Simulation summary

| crystal | system | method | remark | reaction energy (from the separated reactants to the product) [eV] |
|---|---|---|---|---|
| bare GaN(10-10) slab | etch step PF3(g) → F (on 1 Ga) + PF2 (on 1 Ga and 1 N) (PF3 breaking its P-F bond), cell area 0.99 nm² | rev-vdW-DF2//r²SCAN+rVV10 | not checked against measurements | -1.75 |